First-principles data

Compound, System, Functional, Result
H2* dissociation to 2 H* on CH2CHCH2/Mo(110) at a coverage of 2.7 CH2CHCH2/nm², surface cell area 1.12 nm², rev-vdW-DF2, H-H distance in the transition state (breaking bond) 0.99 Å; magnitude of the transition state's imaginary frequency (rigid slab) 368 cm-1; net Bader charge on the adsorbate in the transition state -0.31 e; zero-point correction to the forward barrier -0.06 eV
H2* dissociation to 2 H* on PF3/Rh(111) at a coverage of 3.0 PF3/nm², surface cell area 1.01 nm², rev-vdW-DF2, H-H distance in the transition state (breaking bond) 1.14 Å; magnitude of the transition state's imaginary frequency (rigid slab) 639 cm-1; net Bader charge on the adsorbate in the transition state 0.02 e